HSE06 on r2SCAN geometries run on low-density a-InGaZnO4 model with ρ = 5.53 g·cm⁻³, O atom (bonded to 2 In, 1 Ga and 1 Zn; 3.07 Å from the defect) at interstitial H (charge -1; as a hydroxyl; nearest metals Zn at 2.4 Å, In at 2.5 Å, In at 2.5 Å, In at 2.6 Å and Ga at 2.9 Å) (remark: such values missed their lab check; a learned potential made the glass; it may ionize in a larger cell; metals trap two of the electrons, and in HSE06 such forms are almost never as stable as charge +1) finished: C_Q(¹⁷O) = -3.94 MHz
r²SCAN run on amorphous indium gallium zinc oxide with an atomic ratio of In:Ga:Zn = 4:2:3, O atom (bonded to 2 In and 2 Zn; 3.03 Å from the defect) at interstitial H (charge +1; as a hydroxyl; nearest metals Ga at 2.4 Å, In at 2.7 Å, Ga at 2.8 Å, In at 2.8 Å and In at 2.8 Å) (remark: such values missed their lab check; a learned potential made the glass) finished: C_Q(¹⁷O) = -2.65 MHz, electric field gradient asymmetry parameter = 0.84
r²SCAN run on amorphous indium gallium zinc oxide with an atomic ratio of In:Ga:Zn = 1:2:1, O atom (bonded to 1 In and 2 Ga; 3.60 Å from the defect) at an O vacancy (charge 0; the missing O was bonded to 1 Ga and 3 Zn; nearest metals Zn at 1.5 Å, Zn at 1.6 Å, Zn at 1.6 Å, Ga at 2.7 Å and In at 3.5 Å) (remark: such values missed their lab check; a learned potential made the glass) finished: C_Q(¹⁷O) = 5.15 MHz, electric field gradient asymmetry parameter = 0.48
HSE06 on r2SCAN geometries run on amorphous In2O3, O atom (bonded to 3 In at 2.08 to 2.18 Å), defect-free, quenched sample 2 (remark: such values missed their lab check; a learned potential made the glass) finished: C_Q(¹⁷O) = 3.11 MHz
r²SCAN run on amorphous Ga2O3 (a-Ga2O3), O atom (bonded to 3 Ga; 2.49 Å from the defect) at an O vacancy holding one H (charge +1; as H on metal; the missing O was bonded to 3 Ga; nearest metals Ga at 1.8 Å, Ga at 1.8 Å, Ga at 2.6 Å, Ga at 3.1 Å and Ga at 3.4 Å) (remark: such values missed their lab check; a learned potential made the glass) finished: C_Q(¹⁷O) = 5.63 MHz, electric field gradient asymmetry parameter = 0.17
r²SCAN run on amorphous indium gallium zinc oxide with an atomic ratio of In:Ga:Zn = 3:1:2, O atom (bonded to 3 In and 1 Ga at 1.88 to 2.28 Å), quenched structure 4, no defects (remark: such values missed their lab check; a learned potential made the glass) finished: C_Q(¹⁷O) = 3.57 MHz, electric field gradient asymmetry parameter = 0.25
r²SCAN run on amorphous indium gallium zinc oxide with an atomic ratio of In:Ga:Zn = 1:1:2, O atom (bonded to 1 In, 1 Ga and 2 Zn; 3.21 Å from the defect) at interstitial H (charge -1; as a hydroxyl; nearest metals Zn at 2.5 Å, Zn at 2.6 Å, Ga at 2.9 Å, In at 3.4 Å and Ga at 3.5 Å) (remark: such values missed their lab check; a learned potential made the glass; metals trap two of the electrons, and in HSE06 such forms are almost never as stable as charge +1) finished: C_Q(¹⁷O) = 2.95 MHz, electric field gradient asymmetry parameter = 0.77
r²SCAN run on amorphous indium gallium zinc oxide with an atomic ratio of In:Ga:Zn = 5:1:6, O atom (bonded to 2 In and 2 Zn; 3.15 Å from the defect) at interstitial H (charge -1; as H on metal; nearest metals Zn at 1.9 Å, In at 2.0 Å, In at 2.2 Å, Zn at 3.2 Å and Ga at 3.3 Å) (remark: such values missed their lab check; a learned potential made the glass; usually not the lowest form at this charge) finished: C_Q(¹⁷O) = -2.12 MHz, electric field gradient asymmetry parameter = 0.63
HSE06 on r2SCAN geometries run on amorphous indium gallium zinc oxide with an atomic ratio of In:Ga:Zn = 2:1:1, O atom (bonded to 2 In and 1 Ga; 1.84 Å from the defect) at an O vacancy holding two H (charge +2; as one H on metal and a hydroxyl; the missing O was bonded to 3 In; nearest metals In at 1.9 Å, In at 2.1 Å, In at 2.3 Å, In at 3.1 Å and Ga at 3.3 Å) (remark: such values missed their lab check; a learned potential made the glass; the sign means little, as η is near 1) finished: C_Q(¹⁷O) = 3.59 MHz
LAK on r2SCAN geometries run on amorphous indium-zinc oxide (5:1 In:Zn), O atom (bonded to 4 In; 2.79 Å from the defect) at an O vacancy holding one H (charge +1; as H on metal; the missing O was bonded to 3 In and 1 Zn; nearest metals In at 2.0 Å, Zn at 2.5 Å, In at 2.6 Å, In at 2.8 Å and In at 3.0 Å) (remark: such values missed their lab check; a learned potential made the glass) finished: C_Q(¹⁷O) = -0.84 MHz
r²SCAN run on amorphous indium gallium zinc oxide with an atomic ratio of In:Ga:Zn = 2:2:1, O atom (bonded to 1 In and 2 Ga; 3.43 Å from the defect) at interstitial H (charge -1; as H on metal; nearest metals In at 1.8 Å, In at 1.9 Å, Ga at 2.7 Å, Ga at 3.2 Å and In at 3.4 Å) (remark: such values missed their lab check; a learned potential made the glass; usually not the lowest form at this charge) finished: C_Q(¹⁷O) = 5.18 MHz, electric field gradient asymmetry parameter = 0.65
LAK on r2SCAN geometries run on amorphous indium gallium zinc oxide with an atomic ratio of In:Ga:Zn = 10:1:1, O atom (bonded to 2 In and 1 Ga; 2.76 Å from the defect) at an O vacancy holding one H (charge +1; as H on metal; the missing O was bonded to 3 In and 1 Zn; nearest metals In at 2.1 Å, In at 2.2 Å, Zn at 2.4 Å, In at 2.8 Å and In at 3.4 Å) (remark: such values missed their lab check; a learned potential made the glass) finished: C_Q(¹⁷O) = 4.03 MHz